DFT results

[PBEsol] monoclinic HfZrMo4O16 (C2), +1% biaxial strain in the (001) plane, other dimensions held: strong-absorption onset (α = 10 μm⁻¹) = 3.320 eV, 589 nm reflectivity = 19.60 %, real part of the complex refractive index at 589 nm = 2.589, extinction coefficient k at 589 nm = 0.000, real part of the complex refractive index at 193 nm = 2.127, extinction coefficient k at 193 nm = 1.263
[r2SCAN] tetragonal CaCu2GeS4 (I-42m): strong-absorption onset (α = 10 μm⁻¹) = 2.276 eV, 589 nm reflectivity = 27.58 %, real part of the complex refractive index at 589 nm = 3.203, real part of the complex refractive index at 193 nm = 2.205, extinction coefficient k at 193 nm = 1.329
[HSE06] trigonal SrCu2GeSe4 (P3_221): strong-absorption onset (α = 10 μm⁻¹) = 2.345 eV, 589 nm reflectivity = 28.60 %, real part of the complex refractive index at 589 nm = 3.279, extinction coefficient k at 589 nm = 0.243, real part of the complex refractive index at 193 nm = 2.360, extinction coefficient k at 193 nm = 1.455
[PBEsol] tetragonal Ca2CuInO3S (P4/nmm), on the lattice of Sr2CuInO3S: strong-absorption onset (α = 10 μm⁻¹) = 2.478 eV, 589 nm reflectivity = 20.28 %, real part of the complex refractive index at 589 nm = 2.593, extinction coefficient k at 589 nm = 0.318, real part of the complex refractive index at 193 nm = 1.827, extinction coefficient k at 193 nm = 1.610
[rev-vdW-DF2] As4Se2S3 (C2/c), -3.6% uniaxial strain along [100]: strong-absorption onset (α = 10 μm⁻¹) = 1.371 eV, 589 nm reflectivity = 42.94 %, real part of the complex refractive index at 589 nm = 4.074, real part of the complex refractive index at 193 nm = 1.544, extinction coefficient k at 193 nm = 1.855
[HSE06] orthorhombic lead(II) sulfide (Amm2): strong-absorption onset (α = 10 μm⁻¹) = 2.200 eV, 589 nm reflectivity = 36.74 %, real part of the complex refractive index at 589 nm = 4.045, extinction coefficient k at 589 nm = 0.351, real part of the complex refractive index at 193 nm = 1.340, extinction coefficient k at 193 nm = 2.128; vs experiment: PbS (Fm-3m): refractive index = 3.91 (average index, visible light)
[HSE06] orthorhombic In4AlP4Sb (Imm2), +3% biaxial strain in the (001) plane: strong-absorption onset (α = 10 μm⁻¹) = 2.296 eV, 589 nm reflectivity = 32.20 %, real part of the complex refractive index at 589 nm = 3.588, real part of the complex refractive index at 193 nm = 1.385, extinction coefficient k at 193 nm = 2.531
[DD-r2SCANH] cubic krypton (Im-3m): strong-absorption onset (α = 10 μm⁻¹) = 12.34 eV, 589 nm reflectivity = 2.240 %, real part of the complex refractive index at 589 nm = 1.352, extinction coefficient k at 589 nm = 0.000, real part of the complex refractive index at 193 nm = 1.394, extinction coefficient k at 193 nm = 0.000; vs experiment: Kr (solid, Fm-3m): refractive index = 1.367 (at 589 nm, 67 K)
[evGW0@r2SCAN] double perovskite Ba2YSbO6: strong-absorption onset (α = 10 μm⁻¹) = 7.359 eV, 589 nm reflectivity = 9.484 %, real part of the complex refractive index at 589 nm = 1.890, extinction coefficient k at 589 nm = 0.000, real part of the complex refractive index at 193 nm = 2.250, extinction coefficient k at 193 nm = 0.000
[revM06] 2H-strontium nickelate: strong-absorption onset (α = 10 μm⁻¹) = 5.456 eV, 589 nm reflectivity = 14.11 %, real part of the complex refractive index at 589 nm = 2.203, extinction coefficient k at 589 nm = 0.000, real part of the complex refractive index at 193 nm = 2.448, extinction coefficient k at 193 nm = 1.574
[AK13] orthorhombic In5As3S3 (Pmm2): strong-absorption onset (α = 10 μm⁻¹) = 2.602 eV, 589 nm reflectivity = 24.73 %, real part of the complex refractive index at 589 nm = 2.946, extinction coefficient k at 589 nm = 0.289, real part of the complex refractive index at 193 nm = 1.835, extinction coefficient k at 193 nm = 1.985
[r2SCAN] HgZnSi2O6 (P3m1): strong-absorption onset (α = 10 μm⁻¹) = 3.032 eV, 589 nm reflectivity = 15.22 %, real part of the complex refractive index at 589 nm = 2.257, extinction coefficient k at 589 nm = 0.200, real part of the complex refractive index at 193 nm = 2.065, extinction coefficient k at 193 nm = 0.734